Simulation summary

formula, space group, system, method, work function [eV], measured
PdRuO4, Cmmm, (111) surface, r2SCAN meta-GGA, 5.78, -
Nb6O, C2/m, (111) surface, r2SCAN meta-GGA, 3.52, -
cubic NiP2, Pa-3, "(110) surface, no spin", DFT-LDA, 5.12, -
Ta2Mo16H3Te24, P-1, (100) surface, r2SCAN meta-GGA, 4.90, -
HfSb2, P4/nmm, (111) surface, r2SCAN+rVV10, 4.56, -
CsPtGa4Sn2, P4/mmm, (110) surface, r2SCAN+rVV10, 3.60, -
Ru3Al, P63/mmc, (10-10) surface, r2SCAN meta-GGA, 4.76, -
η2-CuAl, C2/m, (010) surface, r2SCAN meta-GGA, 4.74, -
tetragonal Mo2N, -, (100) surface, r2SCAN meta-GGA, 3.96, Mo2N (phase not stated): work function 5.33 eV
W2Pt5Cu2, I4/mmm, (109) surface, r2SCAN meta-GGA, 5.26, -
WCoB, Pnma, "(112) surface, no spin", r2SCAN meta-GGA, 4.89, -
Sc2ZrMoN4, P2/c, (10-1) surface, r2SCAN meta-GGA, 2.37, -
Zr3Ta2Ga3C, Cmcm, (001) surface, r2SCAN meta-GGA, 3.22, -
MgTaCoOs, F-43m, (110) surface, r2SCAN meta-GGA, 4.51, -
TaPt3, Pmmn, (021) surface, r2SCAN meta-GGA, 4.97, -
Mn2FeRh4Sb, P4/mmm, (112) surface, r2SCAN meta-GGA, 4.59, -
LiTa3Os4, I41/amd, (211) surface, r2SCAN meta-GGA, 4.10, -
Zr2NbGe2, Cmmm, (010) surface, r2SCAN meta-GGA, 4.54, -
Y2GeSi, P21/m, (001) surface, r2SCAN meta-GGA, 2.40, -
Y4RhSe3, Cmcm, (111) surface, r2SCAN meta-GGA, 2.91, -
NiSnGe2As4, I-42m, "(103) surface, no spin", r2SCAN+rVV10, 4.79, -
BaPdSi, P2_13, (410) surface, DFT (PBEsol), 3.11, -
Ni5Be6, Immm, "(112) surface, no spin", r2SCAN meta-GGA, 4.57, -
WCo6Ge, Fm-3m, (110) surface, r2SCAN meta-GGA, 4.54, -